Simulation summary

We ran hybrid DFT (HSE06) on Hf-site Ta in Hf3Zn3N (space group Fd-3m, cubic) (site fraction 1/12) (remark: doubtful: it includes the strain energy of another functional's geometry) and found that its energy of substitution is 0.5 eV.